Computed values

HSE06 predicts that a Ga-site vacancy neighboring F at an interstitial site in GaN (q = -1, S = 1/2, approximately C1 symmetry) has a net spin on all the F atoms of 0.02 electrons, a net spin on all the Ga atoms of -0.01 electrons and a net spin on all the N atoms of 0.99 electrons.